Computed values

Q: What does DFT-r2SCAN give for a sheet of TiSnPtSe6 (Cm) (2 layers)?
A: The E_vac − E_CBM is 4.96 eV.

Task: estimate the SCAN result for a (001) slab of scheelite-type NaO₄I (I4₁/a) (14.7 Å film).
Answer: E_vac − E_CBM 6.14 eV

Task: estimate the DFT-PBE result for a (110) slab of zinc-blende tin carbide (5.4 Å film, hydrogen-capped).
Answer: E_vac − E_CBM 2.34 eV

Q: What does DFT-PBE give for a (11-20) slab of In₃As₂Sb (P3m1) (8.8 Å film)?
A: The E_vac − E_CBM is 3.77 eV.

Q: What does rSCAN give for a (101) slab of Ba₃In₂O₆ (I4/mmm) (12.3 Å film)?
A: The E_vac − E_CBM is 3.26 eV.

Task: estimate the PBE+D3 result for a nanosheet of In₅GaSe₆ (Cm) (2 layers) (remark: doubtful).
Answer: E_vac − E_CBM 4.54 eV

Q: What does DFT-PBE give for a (11-20) slab of PbSnSSe (R3m) (8.5 Å film)?
A: The E_vac − E_CBM is 3.45 eV.

In the lab, HfO2 (phase not stated) shows an electron affinity of 2.7 eV.
Task: estimate the HSE06@PBE result for the (010) surface of monoclinic HfO2 (P21/c) (5.2 Å film).
Answer: E_vac − E_CBM 1.66 eV

Measurements on GaP (F-43m) find an electron affinity of 4 eV (300 K).
Q: What does HSE06@PBE give for a (11-20) slab of hexagonal gallium(III) phosphide (3.8 Å film)?
A: The E_vac − E_CBM is 3.54 eV.

Q: What does DFT-PBE give for the (100) surface of BaHfTe3 (Pnma) (16.1 Å film)?
A: The E_vac − E_CBM is 4.37 eV.

Q: What does DFT-PBEsol give for the (11-20) surface of SnSi2Ge3 (P3m1) (4.1 Å film, hydrogen-capped)?
A: The E_vac − E_CBM is 3.00 eV.

Task: estimate the DFT-PBE result for the (001) surface of MgSnO3 (C2/m) (12.0 Å film).
Answer: E_vac − E_CBM 5.27 eV

Q: What does DFT-PBE give for a (100) slab of Sr₂TiSnO₆ (I4/m) (8.4 Å film)?
A: The E_vac − E_CBM is 3.93 eV.

Q: What does DFT-HSE06 give for a (11-20) slab of In₂NP (P3m1) (7.8 Å film)?
A: The E_vac − E_CBM is 4.44 eV.

Task: estimate the DFT-PBEsol result for the (010) surface of SiSn (Amm2) (12.7 Å film, hydrogen-capped).
Answer: E_vac − E_CBM 3.63 eV

Q: What does DFT-PBEsol give for a (010) slab of diaspore (HAlO₂) (Pnma) (7.1 Å film)?
A: The E_vac − E_CBM is 2.62 eV.